Calculated properties

## TiCrAl4Ga2 in No. 123
PBEsol+DMFT results
maximum dynamically screened moment of a d shell in the paramagnetic state: 1.633 μ_B
instantaneous d-shell moment (maximum over sites): 2.474 μ_B